Simulation summary

At the rev-vdW-DF2 level, the reaction W(CH3C(CH2)(CH3)N)((CH3)3CN)(N(CH3)2)2* → W((CH3)3CN)(N(CH3)2)2* + CH3C(CH2)(CH3)N* on Si-terminated tetragonal WSi2(112) (remark: this method missed its lab check) shows an intrinsic activation energy of the surface step, from the adsorbed reactant of 1.47 eV.